- bare Ir(111), surface Ir atom (bonded to 9 Ir, and to N and Ti of the adsorbate; 0.2 Å above the adsorbate-free surface's top heavy atom) beside intact adsorbed Ti(NMe2)4, coverage 0.98 per nm²: r²SCAN on r²SCAN+rVV10 geometries atoms-in-molecules (AIM) charge on Ir in the ground state -0.03 e, Bader atomic charge q(Ir) in the core-hole final state, hole charge counted -0.16 e